r²SCAN predicts that an O atom (bonded to 2 In and 2 Zn; 3.21 Å from the defect) at interstitial H (charge -1; as a hydroxyl; nearest metals Zn at 2.4 Å, Zn at 2.6 Å, In at 2.8 Å, In at 2.8 Å and In at 2.9 Å) in InGaZnO4 in the amorphous phase (remark: such values missed their lab check; a learned potential made the glass; it may ionize in a larger cell; metals trap two of the electrons, and in HSE06 such forms are almost never as stable as charge +1) has a quadrupole coupling C_Q of ¹⁷O of -3.68 MHz and a field-gradient asymmetry η of 0.55.